Calculations on the reaction GeH3SiH3(g) → GeH2SiH3* + H* (dissociative adsorption) at the two atoms of one dimer (bare Ge and bare Ge) on Ge(001)-(2×1) with all other surface sites capped by H (2.56 nm² cell) with rev-vdW-DF2//r²SCAN+rVV10 (remark: not checked against measurements) yield an adsorption energy before reaction (negative if bound) of -0.49 eV and a reaction energy (from the separated reactants to the product) of -1.61 eV.
Calculations on the reaction O-AlEt2* + H2O2 → O-AlEt(OOH)* + C2H6 (co-reactant's ligand exchange; following O-H* + AlEt3 → O-AlEt2* + C2H6; the grafted Al is bonded to one O and one OH of the surface) on α-cristobalite SiO2(101) surface with 4.9 single silanol groups/nm² (1.63 nm² cell) with rev-vdW-DF2//r²SCAN+rVV10 (remark: not checked against measurements; includes a rearrangement of the surface) yield an adsorption energy before reaction (negative if bound) of -0.87 eV.
With r²SCAN+rVV10, we obtain for the etch step (*Si)3Si(OH) + HCl(g) → (*Si)2SiCl(OH) + *SiH (HCl breaking the Si-Si back bond) on Si(111), with one OH on each top Si atom (1.15 nm² cell) (remark: not checked against measurements; a proton is already shared or passed in the adsorbed state) an adsorption energy before reaction (negative if bound) of -0.57 eV.
With HSE06-D3(BJ)//r²SCAN+rVV10, we obtain for the etch step (*N)3SiF + FNO(g) → (*N)2SiF2 + *N(NO) (FNO breaking the Si-N back bond) on a-Si3N4 (4.3 F nm⁻², 4.3 NH nm⁻²) (at the Si that starts bonded to F at 1.58, N at 1.73, N at 1.77 and N at 1.80 Å, whose 1.77 Å bond breaks, 1.16 nm² cell) (remark: not checked against measurements; one patch of a glass that a learned potential made; one site of one small amorphous model; the surface is metastable, as it has a lower form) an adsorption energy before reaction (negative if bound) of -0.35 eV and a reaction energy (from the separated reactants to the product, at the best site found) of -1.50 eV.